Calculated properties

Compound; Space group; System; Theory; Remark; Result
AlZr; P4/nmm; on the lattice of MgZr; r2SCAN; doubtful: two programs disagree under PBEsol; "DOS within ~0.2 eV of E_F 0.768 states/eV per atom; direction-averaged Drude plasma frequency 3.512 eV; in-plane Drude plasma frequency 4.146 eV; intraband plasma energy for polarisation parallel to the c axis 1.620 eV; orientation-averaged ρλ product 17.16 10⁻¹⁶ Ω m²; ρ_0λ along c 59.58 10⁻¹⁶ Ω m²"
AgZnGaAl2; I4mm; -; SCAN; -; DOS within ~0.2 eV of E_F 0.247 states/eV per atom
famatinite Cu3SbS4; I-42m; +1% uniaxial strain along [100]; rev-vdW-DF2; -; DOS within ~0.2 eV of E_F 0.202 states/eV per atom
In2Sn intermetallic; P6_3/mmc; -; r2SCAN; -; DOS within ~0.2 eV of E_F 0.451 states/eV per atom
Zr7Au intermetallic; P4/mmm; -; AM05; -; DOS within ~0.2 eV of E_F 1.195 states/eV per atom
ordered HfS1.5Te0.5; P3m1; -; HSE06+D3(BJ); -; "DOS within ~0.2 eV of E_F 0.162 states/eV per atom; Hill-averaged shear modulus G_H 29.70 GPa; Hill-averaged Young's modulus 71.84 GPa; elastic stiffness constant C11 126.8 GPa; elastic stiffness constant C12 21.44 GPa; elastic stiffness constant C13 12.21 GPa"
C16 Zr2Ni; I4/mcm; +0.75% [110] uniaxial strain; AM05; -; DOS within ~0.2 eV of E_F 1.061 states/eV per atom
LaPdSi (lanthanum palladium silicide); P-6m2; uniaxial strain ∥ [1-100]: +2.4%, transverse dimensions constant; LAK; -; "DOS within ~0.2 eV of E_F 0.701 states/eV per atom; mean Fermi velocity ⟨v_F⟩ 4.137 10⁵ m/s; energy relative to the unstrained structure 5.564 meV atom⁻¹; longitudinal stress in uniaxial tension (+) or compression (−) 3.173 GPa"
CoNiB2 (cobalt nickel boride); Amm2; P = 12 GPa; r²SCAN+rVV10; -; "DOS within ~0.2 eV of E_F 0.457 states/eV per atom; mean Fermi velocity ⟨v_F⟩ 3.679 10⁵ m/s; direction-averaged Drude plasma frequency 5.183 eV; orientation-averaged ρλ product 7.792 10⁻¹⁶ Ω m²"
IrNiGeSi; Pmn21; -; HSE03+SOC; -; DOS within ~0.2 eV of E_F 0.129 states/eV per atom
Ti2S2SeTe; P3m1; -; rVV10; -; "DOS within ~0.2 eV of E_F 0.454 states/eV per atom; Hill-averaged shear modulus G_H 22.81 GPa; Hill-averaged Young's modulus 57.16 GPa; elastic stiffness constant C11 106.6 GPa; elastic stiffness constant C12 27.74 GPa; elastic stiffness constant C13 14.90 GPa"
Mg5Au intermetallic; P4/mmm; using the Mg5Ni cell parameters; MS-B86bl; -; DOS within ~0.2 eV of E_F 0.382 states/eV per atom
trigonal barium disilicide; P-3m1; -1.2% [0001] uniaxial strain; OFR2; -; "DOS within ~0.2 eV of E_F 0.326 states/eV per atom; mean Fermi velocity ⟨v_F⟩ 5.477 10⁵ m/s; energy relative to the unstrained structure 1.195 meV atom⁻¹; longitudinal stress in uniaxial tension (+) or compression (−) -0.819 GPa"
PdPtAgGa; I4/mmm; +2% biaxial strain in the (001) plane, other dimensions held; r²SCAN+D3(BJ)+SOC; -; "DOS within ~0.2 eV of E_F 0.281 states/eV per atom; energy relative to the unstrained structure 13.02 meV atom⁻¹; direction-averaged in-plane stress σ_ip (positive for tension) 6.510 GPa"
Ni3PdIn4 intermetallic; Im-3m; -; PBEsol; doubtful; DOS within ~0.2 eV of E_F 0.406 states/eV per atom
Ge3C; R3m; -0.75% [11-20] uniaxial strain; r2SCAN; doubtful: the average over energy may be far from the value at the Fermi level itself, and can even change the other way; DOS within ~0.2 eV of E_F 0.112 states/eV per atom